* clean Cu(111) surface, reaction [C6H6N]* + HfCp(NMe2)3 → NMe2* + [C6H6N]Hf(C5H5)(NMe2)2 (HfCp(NMe2)3 = (cyclopentadienyl)tris(dimethylamido)hafnium) at a full inhibitor layer of aniline (bound by aniline → C6H6N* + ½ H2; 5.4 per nm²), 1.48 nm² cell, gas at 10 Pa: transition-state theory on rev-vdW-DF2//r2SCAN+rVV10 (remark: not checked against measurements; a surface atom is drawn up, over an unknown barrier; an inhibitor lifts off the surface, over an unknown barrier; from a constrained structure, not a true saddle; with estimated vibrations) Arrhenius activation energy of the reaction from the adsorbed state at 250 °C 2.61 eV, log10 of the first-order rate constant for reaction of the adsorbed species, in s⁻¹, at 250 °C -12.4, decadic logarithm of the reaction probability per incident molecule at 250 °C -27.5
* clean Mo(110) surface, reaction GaMe3 → C3H8Ga* + H* (by C-H scission; GaMe3 = trimethylgallium), 1.12 nm² cell, gas at 10 Pa: transition-state theory on rev-vdW-DF2//r2SCAN+rVV10 (remark: this method missed its lab check on sticking probabilities; a lower, reacted state exists; with estimated vibrations) Arrhenius activation energy of the reaction from the adsorbed state at 250 °C 0.44 eV, log10 of the first-order rate constant for reaction of the adsorbed species, in s⁻¹, at 250 °C 9.8, log10 of the backward rate constant (s⁻¹) at 250 °C 4.3, decadic logarithm of the reaction probability per incident molecule at 250 °C 0.0